amorphous Ga-Zn oxide (Ga:Zn = 1:1), O atom (bonded to 2 Ga and 1 Zn; 3.99 Å from the defect) at interstitial H (charge -1; as H on metal; nearest metals Ga at 1.5 Å, Zn at 2.1 Å, Ga at 2.7 Å, Zn at 2.9 Å and Ga at 3.1 Å) by r²SCAN (remark: not checked against measurements; a learned potential made the glass; usually not the lowest form at this charge; without the cell's charged background, about 0.2 eV higher per unit of positive charge; with the core hole its sign may differ) -> O 1s binding energy shift in the initial-state approximation, relative to the O mean in the pristine film 0.34 eV, defect-induced initial-state shift in the O 1s binding energy of the same atom -0.10 eV
indium gallium oxide (amorphous, 2 In per 1 Ga), O atom (bonded to 3 In and 1 Ga; 3.71 Å from the defect) at interstitial H (charge -1; as a hydroxyl; nearest metals In at 2.8 Å, In at 2.8 Å, In at 3.0 Å, In at 3.0 Å and In at 3.2 Å) by r²SCAN (remark: not checked against measurements; a learned potential made the glass; metals trap two of the electrons, and in HSE06 such forms are almost never as stable as charge +1; includes a lasting rearrangement of the glass; without the cell's charged background, about 0.2 eV higher per unit of positive charge; with the core hole its sign may differ) -> O 1s binding energy shift in the initial-state approximation, relative to the O mean in the pristine film -0.09 eV, defect-induced initial-state shift in the O 1s binding energy of the same atom -0.09 eV
indium zinc oxide (amorphous, 5 In per 1 Zn), O atom (bonded to 3 In; to 4 In without the defect; 2.60 Å from the defect) at an O vacancy (charge +2; the missing O was bonded to 4 In; nearest metals In at 2.4 Å, In at 2.4 Å, In at 2.6 Å, In at 2.7 Å and In at 3.6 Å) by r²SCAN (remark: not checked against measurements; a learned potential made the glass; without the cell's charged background, about 0.2 eV higher per unit of positive charge; with the core hole its sign may differ) -> O 1s binding energy shift in the initial-state approximation, relative to the O mean in the pristine film 0.10 eV, defect-induced initial-state shift in the O 1s binding energy of the same atom 0.19 eV
indium gallium oxide (amorphous, 1 In per 2 Ga), O atom (bonded to 2 In and 1 Ga; 2.80 Å from the defect) at an O vacancy holding one H (charge +1; as H on metal; the missing O was bonded to 3 Ga; nearest metals Ga at 1.6 Å, Ga at 2.8 Å, Ga at 2.9 Å, In at 3.1 Å and Ga at 3.5 Å) by r²SCAN (remark: not checked against measurements; a learned potential made the glass; without the cell's charged background, about 0.2 eV higher per unit of positive charge; with the core hole its sign may differ) -> O 1s binding energy shift in the initial-state approximation, relative to the O mean in the pristine film -0.42 eV, defect-induced initial-state shift in the O 1s binding energy of the same atom -0.24 eV
indium gallium oxide (amorphous, 1 In per 5 Ga), O atom (bonded to 1 In and 2 Ga; 2.78 Å from the defect) at an O vacancy (charge +2; the missing O was bonded to 3 Ga; nearest metals Ga at 1.7 Å, Ga at 2.1 Å, Ga at 2.2 Å, Ga at 2.5 Å and Ga at 3.3 Å) by r²SCAN (remark: not checked against measurements; a learned potential made the glass; without the cell's charged background, about 0.2 eV higher per unit of positive charge; with the core hole its sign may differ) -> O 1s binding energy shift in the initial-state approximation, relative to the O mean in the pristine film -0.74 eV, defect-induced initial-state shift in the O 1s binding energy of the same atom 0.12 eV
gallium zinc oxide (amorphous, 5 Ga per 1 Zn), O atom (bonded to 2 Ga and 1 Zn; 2.69 Å from the defect) at an O vacancy holding one H (charge -1; as H on metal; the missing O was bonded to 3 Ga; nearest metals Ga at 1.6 Å, Ga at 1.7 Å, Ga at 2.2 Å, Ga at 3.2 Å and Ga at 3.3 Å) by r²SCAN (remark: not checked against measurements; a learned potential made the glass; metals trap two of the electrons; without the cell's charged background, about 0.2 eV higher per unit of positive charge; with the core hole its sign may differ) -> O 1s binding energy shift in the initial-state approximation, relative to the O mean in the pristine film 0.04 eV, defect-induced initial-state shift in the O 1s binding energy of the same atom -0.01 eV
melt-quenched amorphous InGaZnO4 (quench rate 3 K/ps), O atom (bonded to 1 In and 2 Ga; to 1 In, 2 Ga and 1 Zn without the defect; 2.75 Å from the defect) at interstitial H (charge +1; as a hydroxyl; nearest metals Ga at 2.3 Å, Ga at 2.6 Å, In at 2.8 Å, Zn at 2.9 Å and In at 3.0 Å) by r²SCAN (remark: not checked against measurements; a learned potential made the glass; includes a lasting rearrangement of the glass; without the cell's charged background, about 0.2 eV higher per unit of positive charge; with the core hole its sign may differ) -> O 1s binding energy shift in the initial-state approximation, relative to the O mean in the pristine film 0.06 eV, defect-induced initial-state shift in the O 1s binding energy of the same atom 0.08 eV
amorphous phase of In-Ga-Zn-O with 2:3:1 cation stoichiometry, O atom (bonded to 1 In and 2 Zn; 3.05 Å from the defect) at an O vacancy holding one H (charge +1; as H on metal; the missing O was bonded to 1 In, 1 Ga and 2 Zn; nearest metals Zn at 1.9 Å, Zn at 2.0 Å, Ga at 2.1 Å, In at 2.4 Å and In at 3.3 Å) by r²SCAN (remark: not checked against measurements; a learned potential made the glass; without the cell's charged background, about 0.2 eV higher per unit of positive charge; with the core hole its sign may differ) -> O 1s binding energy shift in the initial-state approximation, relative to the O mean in the pristine film -0.22 eV, defect-induced initial-state shift in the O 1s binding energy of the same atom 0.09 eV
amorphous phase of In-Ga-Zn-O with 1:3:2 cation stoichiometry, O atom (bonded to 1 In, 1 Ga and 2 Zn; 2.54 Å from the defect) at an O vacancy with one H 3.9 Å away (charge -1; as H on metal; the missing O was bonded to 1 Ga and 3 Zn; the metals nearest to the vacant site are Ga at 1.6 Å, Zn at 1.6 Å, Ga at 2.0 Å, Ga at 3.2 Å and Ga at 3.3 Å) by r²SCAN (remark: not checked against measurements; a learned potential made the glass; it may ionize in a larger cell; metals trap two of the electrons, and in HSE06 such forms are almost never as stable as charge +1; without the cell's charged background, about 0.2 eV higher per unit of positive charge; with the core hole its sign may differ) -> O 1s binding energy shift in the initial-state approximation, relative to the O mean in the pristine film -0.03 eV, defect-induced initial-state shift in the O 1s binding energy of the same atom 0.11 eV
amorphous Ga-Zn oxide (Ga:Zn = 1:5), O atom (bonded to 4 Zn; 3.55 Å from the defect) at interstitial H (charge -1; as H on metal; nearest metals Zn at 1.7 Å, Zn at 2.0 Å, Zn at 2.4 Å, Zn at 2.5 Å and Zn at 2.9 Å) by r²SCAN (remark: not checked against measurements; a learned potential made the glass; usually not the lowest form at this charge; without the cell's charged background, about 0.2 eV higher per unit of positive charge; with the core hole its sign may differ) -> O 1s binding energy shift in the initial-state approximation, relative to the O mean in the pristine film -0.45 eV, defect-induced initial-state shift in the O 1s binding energy of the same atom -0.01 eV
amorphous phase of In-Ga-Zn-O with 1:1:4 cation stoichiometry, O atom (bonded to 2 In and 2 Zn; 3.15 Å from the defect) at an O vacancy with one H 3.0 Å away (charge -1; as H on metal; the missing O was bonded to 1 In and 2 Zn; the metals nearest to the vacant site are In at 1.5 Å, Zn at 1.7 Å, Zn at 2.6 Å, Ga at 3.1 Å and Zn at 3.1 Å) by r²SCAN (remark: not checked against measurements; a learned potential made the glass; metals trap two of the electrons, and in HSE06 such forms are almost never as stable as charge +1; without the cell's charged background, about 0.2 eV higher per unit of positive charge; with the core hole its sign may differ) -> O 1s binding energy shift in the initial-state approximation, relative to the O mean in the pristine film 0.03 eV, defect-induced initial-state shift in the O 1s binding energy of the same atom -0.22 eV
indium zinc oxide (amorphous, 1 In per 2 Zn), O atom (bonded to 1 In and 3 Zn; 3.14 Å from the defect) at interstitial H (charge -1; as H on metal; nearest metals Zn at 1.6 Å, Zn at 1.7 Å, Zn at 3.2 Å, Zn at 3.2 Å and Zn at 3.2 Å) by r²SCAN (remark: not checked against measurements; a learned potential made the glass; usually not the lowest form at this charge; without the cell's charged background, about 0.2 eV higher per unit of positive charge; with the core hole its sign may differ) -> O 1s binding energy shift in the initial-state approximation, relative to the O mean in the pristine film -0.09 eV, defect-induced initial-state shift in the O 1s binding energy of the same atom 0.05 eV
indium gallium oxide (amorphous, 3 In per 1 Ga), O atom (bonded to 3 In and 1 Ga; 2.26 Å from the defect) at interstitial H (charge -1; as a hydroxyl; nearest metals In at 2.4 Å, Ga at 2.6 Å, In at 2.6 Å, In at 2.7 Å and In at 2.8 Å) by r²SCAN (remark: not checked against measurements; a learned potential made the glass; it may ionize in a larger cell; metals trap two of the electrons, and in HSE06 such forms are almost never as stable as charge +1; without the cell's charged background, about 0.2 eV higher per unit of positive charge; with the core hole its sign may differ) -> O 1s binding energy shift in the initial-state approximation, relative to the O mean in the pristine film -0.18 eV, defect-induced initial-state shift in the O 1s binding energy of the same atom 0.00 eV
amorphous In-Zn oxide (In:Zn = 1:5), O atom (bonded to 1 In and 3 Zn; 3.07 Å from the defect) at an O vacancy holding one H (charge -1; as H on metal; the missing O was bonded to 4 Zn; nearest metals Zn at 1.7 Å, Zn at 1.8 Å, Zn at 1.9 Å, Zn at 2.1 Å and Zn at 3.2 Å) by r²SCAN (remark: not checked against measurements; a learned potential made the glass; it may ionize in a larger cell; metals trap two of the electrons, and in HSE06 such forms are almost never as stable as charge +1; without the cell's charged background, about 0.2 eV higher per unit of positive charge; with the core hole its sign may differ) -> O 1s binding energy shift in the initial-state approximation, relative to the O mean in the pristine film -0.04 eV, defect-induced initial-state shift in the O 1s binding energy of the same atom 0.05 eV
amorphous phase of In-Ga-Zn-O with 1:4:1 cation stoichiometry, O atom (bonded to 1 In, 1 Ga and 1 Zn; 2.65 Å from the defect) at an O vacancy (charge +2; the missing O was bonded to 1 In and 2 Ga; nearest metals Ga at 2.1 Å, In at 2.1 Å, Ga at 2.6 Å, Ga at 3.0 Å and In at 3.5 Å) by r²SCAN (remark: not checked against measurements; a learned potential made the glass; without the cell's charged background, about 0.2 eV higher per unit of positive charge; with the core hole its sign may differ) -> O 1s binding energy shift in the initial-state approximation, relative to the O mean in the pristine film -0.03 eV, defect-induced initial-state shift in the O 1s binding energy of the same atom 0.15 eV
indium gallium oxide (amorphous, 1 In per 1 Ga), O atom (bonded to 1 In and 2 Ga; 3.61 Å from the defect) at an O vacancy holding one H (charge +1; as H on metal; the missing O was bonded to 1 In and 2 Ga; nearest metals Ga at 1.9 Å, In at 2.2 Å, Ga at 2.4 Å, Ga at 2.9 Å and Ga at 3.5 Å) by r²SCAN (remark: not checked against measurements; a learned potential made the glass; without the cell's charged background, about 0.2 eV higher per unit of positive charge; with the core hole its sign may differ) -> O 1s binding energy shift in the initial-state approximation, relative to the O mean in the pristine film 0.36 eV, defect-induced initial-state shift in the O 1s binding energy of the same atom 0.07 eV
amorphous phase of In-Ga-Zn-O with 3:1:2 cation stoichiometry, O atom (bonded to 1 In, 1 Ga and 2 Zn; 3.21 Å from the defect) at an O vacancy holding one H (charge -1; as H on metal; the missing O was bonded to 1 In, 1 Ga and 2 Zn; nearest metals Ga at 2.0 Å, Zn at 2.1 Å, Zn at 2.1 Å, In at 2.5 Å and Ga at 3.3 Å) by r²SCAN (remark: not checked against measurements; a learned potential made the glass; it may ionize in a larger cell; metals trap two of the electrons, and in HSE06 such forms are almost never as stable as charge +1; without the cell's charged background, about 0.2 eV higher per unit of positive charge; with the core hole its sign may differ) -> O 1s binding energy shift in the initial-state approximation, relative to the O mean in the pristine film 0.45 eV, defect-induced initial-state shift in the O 1s binding energy of the same atom -0.01 eV
amorphous In-Ga-Zn oxide (In:Ga:Zn = 3:2:1), O atom (bonded to 1 In, 1 Ga and 1 Zn; 3.24 Å from the defect) at an O vacancy (charge +2; the missing O was bonded to 2 In, 1 Ga and 1 Zn; nearest metals In at 2.5 Å, Zn at 2.5 Å, In at 2.6 Å, Ga at 3.1 Å and Ga at 3.1 Å) by r²SCAN (remark: not checked against measurements; a learned potential made the glass; without the cell's charged background, about 0.2 eV higher per unit of positive charge; with the core hole its sign may differ) -> O 1s binding energy shift in the initial-state approximation, relative to the O mean in the pristine film -0.54 eV, defect-induced initial-state shift in the O 1s binding energy of the same atom -0.11 eV
gallium zinc oxide (amorphous, 2 Ga per 1 Zn), O atom (bonded to 3 Ga; 3.53 Å from the defect) at interstitial H (charge +1; as a hydroxyl; nearest metals Zn at 2.3 Å, Ga at 2.4 Å, Ga at 2.9 Å, Zn at 3.0 Å and Ga at 3.1 Å) by r²SCAN (remark: not checked against measurements; a learned potential made the glass; includes a lasting rearrangement of the glass; without the cell's charged background, about 0.2 eV higher per unit of positive charge; with the core hole its sign may differ) -> O 1s binding energy shift in the initial-state approximation, relative to the O mean in the pristine film 0.90 eV, defect-induced initial-state shift in the O 1s binding energy of the same atom -0.03 eV
amorphous phase of In-Ga-Zn-O with 1:1:2 cation stoichiometry, O atom (bonded to 1 In and 3 Zn; 3.32 Å from the defect) at an O vacancy with one H 4.8 Å away (charge -1; as H on metal; the missing O was bonded to 1 In and 2 Zn; the metals nearest to the vacant site are In at 1.4 Å, Zn at 2.0 Å, Zn at 2.5 Å, Zn at 3.1 Å and Zn at 3.3 Å) by r²SCAN (remark: not checked against measurements; a learned potential made the glass; metals trap two of the electrons, and in HSE06 such forms are almost never as stable as charge +1; without the cell's charged background, about 0.2 eV higher per unit of positive charge; with the core hole its sign may differ) -> O 1s binding energy shift in the initial-state approximation, relative to the O mean in the pristine film -0.21 eV, defect-induced initial-state shift in the O 1s binding energy of the same atom -0.21 eV
amorphous phase of In-Ga-Zn-O with 1:2:1 cation stoichiometry, O atom (bonded to 1 In and 2 Ga; 3.38 Å from the defect) at an O vacancy with one H 3.3 Å away (charge -1; as H on metal; the missing O was bonded to 2 Ga and 1 Zn; the metals nearest to the vacant site are In at 1.5 Å, Ga at 1.8 Å, Zn at 2.1 Å, In at 3.2 Å and Ga at 3.3 Å) by r²SCAN (remark: not checked against measurements; a learned potential made the glass; metals trap two of the electrons, and in HSE06 such forms are almost never as stable as charge +1; without the cell's charged background, about 0.2 eV higher per unit of positive charge; with the core hole its sign may differ) -> O 1s binding energy shift in the initial-state approximation, relative to the O mean in the pristine film 0.15 eV, defect-induced initial-state shift in the O 1s binding energy of the same atom 0.17 eV
amorphous In-Ga-Zn oxide (In:Ga:Zn = 5:1:6), O atom (bonded to 2 In and 2 Zn; to 2 In and 3 Zn without the defect; 2.81 Å from the defect) at an O vacancy holding two H (charge 0; as two H on metals; the missing O was bonded to 1 In and 2 Zn; nearest metals Zn at 1.9 Å, In at 2.1 Å, Zn at 2.1 Å, Zn at 2.8 Å and Zn at 3.0 Å) by r²SCAN (remark: not checked against measurements; a learned potential made the glass; includes a lasting rearrangement of the glass; with the core hole its sign may differ) -> O 1s binding energy shift in the initial-state approximation, relative to the O mean in the pristine film 0.21 eV, defect-induced initial-state shift in the O 1s binding energy of the same atom 0.14 eV
amorphous phase of In-Ga-Zn-O with 5:1:3 cation stoichiometry, O atom (bonded to 3 In; to 4 In without the defect; 3.26 Å from the defect) at interstitial H (charge +1; as a hydroxyl; nearest metals In at 2.5 Å, Ga at 2.5 Å, Zn at 2.9 Å, In at 2.9 Å and In at 3.1 Å) by r²SCAN (remark: not checked against measurements; a learned potential made the glass; includes a lasting rearrangement of the glass; without the cell's charged background, about 0.2 eV higher per unit of positive charge; with the core hole its sign may differ) -> O 1s binding energy shift in the initial-state approximation, relative to the O mean in the pristine film -0.32 eV, defect-induced initial-state shift in the O 1s binding energy of the same atom -0.63 eV
amorphous phase of In-Ga-Zn-O with 1:3:6 cation stoichiometry, O atom (bonded to 1 Ga and 3 Zn; 3.96 Å from the defect) at an O vacancy holding one H (charge +1; as H on metal; the missing O was bonded to 1 Ga and 3 Zn; nearest metals Ga at 1.7 Å, Zn at 2.0 Å, Zn at 2.1 Å, Zn at 2.6 Å and Zn at 3.4 Å) by r²SCAN (remark: not checked against measurements; a learned potential made the glass; without the cell's charged background, about 0.2 eV higher per unit of positive charge; with the core hole its sign may differ) -> O 1s binding energy shift in the initial-state approximation, relative to the O mean in the pristine film 0.13 eV, defect-induced initial-state shift in the O 1s binding energy of the same atom -0.17 eV